bare tetragonal SrTiO3(001), TiO2-ended, ordered monolayer of the sulfonic acid C12H26O3S (R-SO3H → RSO3* + H*, R = dodecyl, H* on a surface anion), 3.3 molecules per nm², 1 per cell by optB88-vdW on rev-vdW-DF2 geometries (remark: not checked against measurements) => reaction energy per molecule (from the uncoated surface and the gas, negative if favourable) -4.20 eV
indium monophosphide (InP), phosphorus-site vacancy adjacent to a hydrogen interstitial defect (V$_{\mathrm{P}}$–H$_{\mathrm{i}}$), charge +2, C3v symmetry, local vibrational mode: the 2nd highest of 2, a bend or wag of H across its bond to In, 2-fold degenerate by HSE06 at r2SCAN's lattice => harmonic wavenumber (64-site cell, one k-point) 432 cm-1
the gas-phase oxidative addition Ru(CH2CHCH2)2 + NH3 → RuH(CH2CHCH2)2(NH2) by CCSD(T)//ωB97X-D3(BJ) (remark: the same calculation in ωB97M-V missed its lab check on transition metals' reaction enthalpies) => reaction enthalpy at 298 K -58.1 kJ/mol
gas-phase protolysis Ti(N(CH3)2)2Cl2 + N2H4 → Ti(N(CH3)2)2(NH2NH)Cl + HCl by ωB97X-D3(BJ) => transition-state entropy at 298 K and 1 bar (relative to the separated reactants, singlet path, step 1 of 2) -195.6 J/(mol K), zero-point contribution to the transition-state enthalpy (relative to the separated reactants, singlet path, step 1 of 2) 5.6 kJ/mol
Ru(CH3)F4* dissociation into RuF4* and CH3* on the Al/Ru-terminated RuAl(110) surface by harmonic transition-state theory on rev-vdW-DF2 (remark: this method missed its lab check on barriers; the barrier may be far too high, as the top wasn't joined to the reactant; no saddle, as the path falls straight to the products) => log10 of the forward rate constant in s⁻¹ (200 °C) 8.2, log10 of the forward rate constant in s⁻¹ (300 °C) 8.9, log10 of the forward rate constant in s⁻¹ (400 °C) 9.4, log10 of the backward rate constant in s⁻¹ (300 °C, per site at unit coverages) 4.9
Ir_Si in the topmost plane of tetragonal MoSi$_{2}$(112) (Si termination), Ir relaxes off the site by RPBE on rescaled rev-vdW-DF2 geometries (remark: the same calculation in rev-vdW-DF2 missed its lab check on pure metals; a whole plane shifted sideways, so it may depend on the slab's size) => substitution energy (Ir taken from solid Ir, Si returned to solid Si) 0.99 eV, segregation energy (from the like site 4.4 Å deep, negative if this site is favored) -1.57 eV
bare Ta(110), ordered monolayer of the phosphonic acid C12H11O3P (R-PO(OH)2 → RPO3H* + ½ H2, R = biphenyl-4-yl), 4.35 molecules per nm², 2 per cell by rev-vdW-DF2 => mean number of bonds to the surface 3 per molecule, mean bond length from the molecule's O to the surface's Ta 2.30 Å
Ni(tmeda)Cl$_{2}$* + Al(CH$_{3}$)$_{3}$* → Ni(tmeda)Cl* + Al(CH$_{3}$)$_{3}$Cl* on Al-terminated Ni$_{2}$Al$_{3}$(10-11), tmeda: tetramethylethylenediamine by harmonic transition-state theory on RPBE//rev-vdW-DF2 (remark: only an estimate, as no saddle converged) => log10 of the forward rate constant in s⁻¹ (200 °C, per site at unit coverages) 8.1, log10 of the forward rate constant in s⁻¹ (300 °C, per site at unit coverages) 9.1, log10 of the forward rate constant in s⁻¹ (400 °C, per site at unit coverages) 9.8, log10 of the backward rate constant in s⁻¹ (300 °C, per site at unit coverages) 3.5
elemental silicon (Si), gallium substitutional adjacent to a tin substitutional (Ga$_{\mathrm{Si}}$–Sn$_{\mathrm{Si}}$), net spin 1 μB at charge 0 and 0 μB at charge -1 by HSE (remark: the pair isn't bound at some charges) => transition level above valence band (0/-1) 0.21 eV, transition level below conduction band (0/-1) 0.93 eV
amorphous indium zinc oxide with an atomic In:Zn ratio of 2:1, In atom (bonded to 6 O; 3.07 Å from the defect) at an O vacancy with one H 4.4 Å away (charge -1; as H on metal; the missing O was bonded to 2 In and 2 Zn; the metals nearest to the vacant site are In at 1.8 Å, In at 2.0 Å, Zn at 2.2 Å, Zn at 3.2 Å and In at 3.5 Å) by HSE06 on r2SCAN geometries (remark: such values missed their lab check, which had only other elements; a learned potential made the glass; the structure isn't a minimum in HSE06; it may ionize in a larger cell; metals trap two of the electrons, and in HSE06 such forms are almost never as stable as charge +1) => quadrupole coupling C_Q of ¹¹⁵In 118 MHz
reaction MoCp2* + O* → Mo(cyclo[CCHCHCHCH])(Cp)* + OH* on Mo(111) by optB88-vdW//rev-vdW-DF2 (remark: this method puts whole depositions too far uphill; an adsorbate's ring lies on the surface, and has nearly left its metal) => reaction energy (each species adsorbed separately) 0.24 eV
hydroxylated bixbyite In2O3(111), with 3.4 bridging OH per nm², reaction O-H* + Ga(NMe2)3 → O-Ga(NMe2)2* + HNMe2 (first ligand exchange), 1.78 nm² cell by RPBE//r2SCAN+rVV10 (remark: not checked against measurements; a more strongly bound state lies off this path) => adsorption energy before reaction (negative if bound) 0.10 eV
amorphous SiO2 with 4.1 OH per nm², band of the symmetric C-H stretch of CH2 bonded to C and Si (one mode per cell) at the reacting site before the step O-H* + O-Si(nPr)Cl2* → (O)2Si(nPr)Cl* + HCl (earlier: Si(nPr)Cl3 binds at O-H and loses Cl as HCl), 1.5 nm² cell by GGA-PBEsol (remark: not checked against measurements; one small patch, and a learned potential made the glass) => infrared intensity (per cell, field normal to the surface) 0.0 km/mol
dissociation of cyclo[CH(O)CHCH$_{2}$CH$_{2}$CHCH]* into chd* and O* on the Rh(100) surface, chd: 1,3-cyclohexadiene by optB88-vdW//rev-vdW-DF2 (remark: the same calculation in rev-vdW-DF2 missed its lab check) => activation barrier from the adsorbed reactant 0.84 eV
RuCp2 adsorbed on bare tetragonal W2N(001), of the β-Mo2N type, coverage 0.68 per nm², intact by r2SCAN+rVV10 (remark: partly dissociated, with a bond stretched by over 18%; the surface is metastable, as it has a lower form) => largest change in C-H bond length on adsorption 0.082 Å
amorphous In-Ga-Zn oxide (In:Ga:Zn = 2:3:1), O atom (of a hydroxyl; neighbours In at 2.23 Å (which has 6 O), In at 2.26 Å (5 O), In at 2.40 Å (6 O); H at 0.984 Å; 0.98 Å from the defect) at interstitial H (charge +1; as a hydroxyl; nearest metals Ga at 2.5 Å, In at 2.6 Å, In at 2.6 Å, In at 2.8 Å and Zn at 3.2 Å), 1 eV broadening, energy scale calibrated to ZnO's measured peak by r2SCAN with a full core hole (remark: such values missed their lab check; a learned potential made the glass; includes a lasting rearrangement of the glass) => onset of the O K-edge absorption (where the cross-section reaches 0.25 Mb) 533.46 eV, centroid of the O K-edge absorption (over 528 to 548 eV) 538.97 eV, peak energy of the O K-edge absorption (1st of 3 peaks) 534.9 eV, peak energy of the O K-edge absorption (2nd of 3 peaks) 536.6 eV, peak energy of the O K-edge absorption (3rd of 3 peaks) 538.3 eV